Calculated properties

## α-cristobalite SiO2(101) with 4.9 single silanols per nm², surface O atom (bonded to Si, and to Sb of the adsorbate; 0.3 Å below the adsorbate-free surface's top heavy atom) beside the adsorbed product of the step O-SbCl2* + Te(SiMe3)2 → O-SbCl(Te(SiMe3))* + SiMe3Cl (earlier: SbCl3 binds at O-H and loses Cl as HCl), coverage 0.61 per nm²
r2SCAN ΔSCF on r2SCAN+rVV10 geometries results
remark: its lab check passed, but had no case like this; the product may have lower forms
initial-state contribution to the substrate-referenced oxygen 1s binding-energy shift: -0.44 eV